{"compound": "Ba-Zn-Sn compound BaZn2Sn2", "space_group": "P4/nmm", "method": "r2SCAN", "DOS at E_F with SOC [per eV per atom]": 0.25}
{"compound": "Hf3Fe4Al", "space_group": "P4/mmm", "method": "r2SCAN", "DOS at E_F with SOC [per eV per atom]": 0.33, "cohesive energy with SOC [eV/atom]": 5.16}